DFT results

LaBN₂ (P1̄) by r2SCAN shifted to the HSE06 gap → refractive index for 589 nm light polarised at an angle of 31° to the b-axis 2.39, refractive index (589 nm, 13° from c) 2.56, index of refraction at 589 nm along a principal axis tilted 54° from a 2.57
ScMg2Au4Al (R-3m) by r²SCAN → Drude plasma frequency 5.83 eV, square root of the mean-square Fermi velocity 7.75 ×10⁵ m/s, bulk resistivity × electron mean free path 12.0 ×10⁻¹⁶ Ω m², lowest plasma frequency ωp 5.58 eV, largest intraband plasma frequency 6.30 eV, figure of merit ρλ along the optimal transport axis 11.0 ×10⁻¹⁶ Ω m²
Ba-Zn-Sn compound BaZnSn (P6̄m2) by r²SCAN → Fermi-level DOS including spin-orbit effects 0.29 per eV per atom
Ca₂AuAs (calcium gold arsenide) (Fm3̄m) by r2SCAN with spin–orbit coupling → SOC-corrected r2SCAN band gap 0.21 eV
Bi₃TaO₇ (bismuth tantalum oxide) (C222₁) by r2SCAN shifted to the HSE06 gap with spin–orbit coupling → a-axis refractive index at 589 nm 2.61, refractive index for 589 nm light polarised parallel to the b-axis 2.63, refractive index along the c axis at 589 nm 2.57
Gd2Re3Si5 (P4/mnc) by r²SCAN → Gd 5d partial density of states at the Fermi level per eV per Gd atom 0.37, Gd 4f partial density of states at the Fermi level per eV per Gd atom 0.035, Re 5d partial density of states at the Fermi level per eV per Re atom 0.65, Si 3p partial density of states at the Fermi level per eV per Si atom 0.13
SrZnBr₄ (strontium zinc bromide) (I4₁/a) by r2SCAN+rVV10 → average Bader volume of Sr 19.3 Å3, average Bader volume of Zn 12.9 Å3, average Bader volume of Br 36.1 Å3
Pd-Pt-Zn compound PdPt₃Zn₇ (Cmcm) by r²SCAN → Fermi-level DOS including spin-orbit effects 0.26 per eV per atom
ScZrSe (scandium zirconium selenide) (Cmcm) by r²SCAN → dNN(Sc–Se) 2.72 Å, dNN(Zr–Se) 2.74 Å
Ba-Ni-Sn compound Ba₂Ni₅Sn₄ (C2/m), Sn-119 Mossbauer data by r²SCAN → mean IS (vs. CaSnO₃ or SnO₂) 1.88 mm/s
Co-Ni-Ir compound CoNi₅Ir₆ (Immm) by r²SCAN → spontaneous magnetization 0.15 T, spin polarization at the Fermi level -2 %
Y2NiIrAl (Imm2) by r²SCAN → reflectivity at 450 nm 49 %, reflectivity at 550 nm 49 %, reflectivity at 633 nm 53 %, reflectivity at 650 nm 54 %
C₁₁H₅N₃O₄ (P1̄) by r2SCAN+rVV10 → me* (4° from [001]) 2.9 m₀, electron effective mass at 4° from the normal to the ac plane 10 m₀, electron effective mass m* along a direction tilted 10° from the reciprocal axis a* 26 m₀
Cs3PdCl7 (P4/mbm) by HSE → calculated direct band gap 2.22 eV, calculated band gap with SOC 2.17 eV
GeTe (Pnma) by r2SCAN+rVV10 → electric field gradient Vzz at Ge -5.32 ×10²¹ V/m², η of the EFG at Ge 0.12, magnitude of CQ(Ge) 25.2 MHz, highest-frequency Ge NQR line 4.20 MHz, electric field gradient Vzz at Te -14.9 ×10²¹ V/m², η of the EFG at Te 0.03
Ce2NbReN6 (P21/c) by r²SCAN → average Bader volume of Ce 16.0 Å3, average Bader volume of Nb 9.6 Å3, average Bader volume of Re 10.1 Å3, average Bader volume of N 11.8 Å3